DFT results

Compound, Symmetry, Method, Net magnetic moment [μB/atom]
Bi2HgSe2Cl4, Pnnm, r²SCAN, 0.00